DFT results

Crystal	System	Method	Remark	Shift of the vacuum level from the unmodified surface (against the potential deep in the slab) [eV]
Si0.5Ge0.5(100)-(2×1), with one H on each dimer atom, after adsorbing 1.6 HCl per nm²	1.23 nm² cell	RPBE//r2SCAN+rVV10	a rebuilt layer, which a real surface needn't reach; one random arrangement of the alloy; r2SCAN+rVV10 missed its lab check on level shifts	0.33
originally bare (10$\bar{1}$0) face of wurtzite-type ZnO after uptake of 1.5 HF molecules per square nanometer	1.34 nm² cell	r2SCAN+rVV10	-	0.58
initially bare monoclinic HfO2(-111), after adsorbing 3.1 HCl per nm²	1.31 nm² cell	HSE06//r2SCAN+rVV10	a rebuilt layer, which a real surface needn't reach	0.77
initially bare Si(100), with buckled dimers (p(2×2)), after adsorbing 10.2 F per nm²	1.18 nm² cell	r2SCAN+rVV10	a rebuilt layer, which a real surface needn't reach; this method missed its lab check on level shifts	1.25
initially bare anatase TiO2(101), after replacing 7.8 O per nm² by 2 F each	1.16 nm² cell	rev-vdW-DF2//r2SCAN+rVV10	a rebuilt layer, which a real surface needn't reach	1.72
a rearranged form of amorphous SiO2 with OH, after adsorbing 4.1 HF per nm²	1.45 nm² cell	rev-vdW-DF2//r2SCAN+rVV10	a rebuilt layer, which a real surface needn't reach; one patch of a glass that a learned potential made	0.24
AlN(10-10), with one OH on each top Al and one H on each top N, after replacing 4.3 OH per nm² by F	0.93 nm² cell	r2SCAN+rVV10	the starting surface has a lower form	1.00
β-Si$_3$N$_4$(10$\bar{1}$0) after exchange of 0.8 N/nm² for Cl at a Cl:N ratio of 3:1, starting from the bare surface	1.32 nm² cell	rev-vdW-DF2//r2SCAN+rVV10	a rebuilt layer, which a real surface needn't reach	-0.06
hydroxylated α-Al$_2$O$_3$(0001) (15.3 μ-OH nm⁻²) after adsorbing 5.8 HCl nm⁻²	1.37 nm² cell	r2SCAN+rVV10	-	3.33
initially bare bixbyite Y2O3(111), after adsorbing 1.5 HF per nm²	1.94 nm² cell	r2SCAN+rVV10	-	-0.34
initially bare Ge(100), with buckled dimers (p(2×2)), after adsorbing 7.8 H per nm²	1.28 nm² cell	r2SCAN+rVV10	a rebuilt layer, which a real surface needn't reach; this method missed its lab check on level shifts	-0.21
hydroxylated β-Ga$_2$O$_3$(010) (initially 5.8 terminal and 5.8 bridging OH/nm²) with 2.9 OH/nm² replaced by F	1.37 nm² cell	r2SCAN+rVV10	-	0.77
bixbyite In$_2$O$_3$(111) with 3.4 bridging OH nm⁻², after F substitution of 3.4 OH nm⁻²	1.78 nm² cell	RPBE//r2SCAN+rVV10	-	1.46
fluorinated MgO(111) with 13.1 bridging F atoms per nm², in which 4.4 O atoms per nm² are then each replaced by 2 F	0.92 nm² cell	r2SCAN+rVV10	a rebuilt layer, which a real surface needn't reach	0.24
initially clean monoclinic ZrO$_2$($\bar{1}$11) with 10.5 O atoms per nm² replaced by S	1.33 nm² cell	RPBE//r2SCAN+rVV10	a rebuilt layer, which a real surface needn't reach	1.24